Calculated properties

[DFT (r2SCAN)] CsMg(BF4)3 (R-3, #148): bulk modulus B0 = 11 GPa
[DFT (r2SCAN)] barium metaniobate (P-3, #147): D_calc = 4.94 g/cm3, formation energy with respect to competing phases = 11 meV per atom, cohesive energy per atom = 6.66 eV/atom; vs experiment: BaNb2O6 (phase not stated): density = 5.44 g/cm³
[r2SCAN+U] CaMnAlO4 (Pc, #7): net magnetic moment μ = 0.00 μ_B/atom
[hybrid DFT (HSE06)] cupric molybdate (Cmcm, #63): calculated minimum direct band gap = 3.34 eV
[r2SCAN+rVV10] KNa2BiO4 (P2/c, #13): E_f = -1.52 eV/atom
[DFT (r2SCAN)] LaMg2Ni9(10-17) (R-3m, #166): specific surface energy = 1.89 J/m^2
[RPBE] Tm2Ru2Sn (P4/mbm), (201) surface: nitrogen adsorption energy calculated with the RPBE functional = -1.04 eV
[r2SCAN+rVV10] MnSbS2Br (C2/m): D_calc = 4.67 g/cm3, formation energy with respect to competing phases = -28 meV per atom, cohesive energy per atom = 3.56 eV/atom
[r2SCAN+rVV10] As4S3 (P21/m): bulk modulus B0 = 11 GPa; vs experiment: As4S3 (dimorphite, Pnma): bulk modulus = 17 GPa (static compression)
[r2SCAN+rVV10] K2PbSnCl6(111) (P2_1/c, #14): specific surface energy = 0.25 J/m^2
[DFT (r2SCAN)] Ba2Pd5Ge4 (Cmce): calculated band gap = 0.00 eV
[DFT (r2SCAN)] Ta2W17Ir (P4/nmm, #129): average volume per atom = 16.1 Å³/atom
[r2SCAN+U] TiV9O25 (P-1, #2) (remark: the magnetic order is undecided): maximum local magnetic moment = 0.72 μB
[DFT (r2SCAN)] BiInSn6Te8 (P42/mmc): shear modulus of elasticity = 27 GPa, elastic modulus (E) = 67 GPa
[r2SCAN+rVV10] Mg5SeS4 (R-3m, #166): D_calc = 3.02 g/cm3, formation energy with respect to competing phases = 37 meV per atom, cohesive energy per atom = 4.03 eV/atom
[DFT (r2SCAN)] Ba18Bi11O44(PO4) (P1): D_calc = 6.64 g/cm3, formation energy with respect to competing phases = 78 meV per atom, cohesive energy per atom = 4.62 eV/atom
[r2SCAN+rVV10] GeNb3S6 (P6322): shear modulus of elasticity = 52 GPa, elastic modulus (E) = 125 GPa
[DFT (r2SCAN)] BaThSc2Ge2N (P4/nmm, #129): D_calc = 6.38 g/cm3, formation energy with respect to competing phases = -1 meV per atom, cohesive energy per atom = 5.29 eV/atom, density of states at the Fermi level = 0.34 per eV per atom
[DFT (r2SCAN)] TiCu24Al7 (Fm-3m, #225): average volume per atom = 12.2 Å³/atom
[DFT (r2SCAN)] La6Ti5TcSb5AsO36 (C2) (remark: the magnetic order is undecided): maximum local magnetic moment = 1.69 μB, spontaneous magnetization = 0.05 T, magnetic energy difference ΔE = E_other − EFM (lowest-energy other order) = 0.0 meV per magnetic atom
[DFT (r2SCAN)] CdZnGe2O6 (R-3, #148): net magnetic moment μ = 0.00 μ_B/atom
[hybrid DFT (HSE06)] BeGaSiN3 (Cc, #9): calculated band gap = 5.77 eV
[r2SCAN+rVV10] Rb2TeO2F4 (I4/mmm, #139): D_calc = 4.20 g/cm3, formation energy with respect to competing phases = 18 meV per atom, cohesive energy per atom = 3.77 eV/atom
[DFT (r2SCAN)] ScAg12 (Im-3), (110) surface: work function = 4.08 eV
[DFT (r2SCAN)] YNiSi (I41md): net magnetic moment μ = 0.00 μ_B/atom
[DFT (PBEsol)] AlSF(101) (P4_2/mmc, #131): specific surface energy = 0.74 J/m^2
[DFT (r2SCAN)] Ca2Mg2PtAs3 (P6_3/mmc, #194): average volume per atom = 22.4 Å³/atom
[DFT (r2SCAN)] In4Al5As9 (I-4m2, #119): average volume per atom = 25.2 Å³/atom
[r2SCAN+rVV10] MgCd2As6O18 (R-3m, #166): E_f = -1.59 eV/atom
[HSE06+D3] anti-CdCl2-type dicesium oxide: calculated band gap = 2.45 eV; vs experiment: band gap = 2.0 eV
[hybrid DFT (HSE06)] Al2WO6 (P4_2/mnm, #136): calculated minimum direct band gap = 3.14 eV, calculated E_gap with SO coupling = 3.13 eV, D_calc = 6.43 g/cm3, formation energy with respect to competing phases = 42 meV per atom
[DFT (r2SCAN)] NdNb3O9 (Pna21) (remark: 4f moments left out): net magnetic moment μ = 0.00 μ_B/atom